Calculations on ThRu2Ge2 in I4/mmm with DFT-r2SCAN yield a bulk elastic modulus of 163 GPa.
With PET-OMat-S (machine-learned potential), we obtain for HgMn3S2Te2 in #156 a bulk elastic modulus of 41 GPa.
Calculations on Sc2AlN3 in #71 with DFT-PBEsol yield a bulk elastic modulus of 222 GPa.
Calculations on ordered Zr0.25Ti1.75N in #8 with PET-OMat-S (machine-learned potential) yield a bulk elastic modulus of 191 GPa.
Calculations on Ba2TiTaO6 in #123 with PET-OMat-S (machine-learned potential) yield a bulk elastic modulus of 158 GPa.
Calculations on strontium plumbate in #221 with DFT-r2SCAN yield a bulk elastic modulus of 128 GPa.
With PET-MAD-S 1.6 (machine-learned potential), we obtain for ordered Zr1.5Ti0.5N in #6 a bulk elastic modulus of 162 GPa.
Calculations on fluorite-type PtSn2 in #225 with DFT-PBE yield a bulk elastic modulus of 91 GPa.
Calculations on InGaAlAs3 in #156 with DFT-PBE yield a bulk elastic modulus of 55 GPa.
Calculations on ordered Sn0.5Si0.5C in #160 with DFT-PBEsol yield a bulk elastic modulus of 169 GPa.
With DFT-PBEsol, we obtain for ordered Mg0.5Hg0.5S in #160 a bulk elastic modulus of 58 GPa.
With PET-OMat-S (machine-learned potential), we obtain for Pd2Ag7Cu3Sn4 in #6 a bulk elastic modulus of 85 GPa.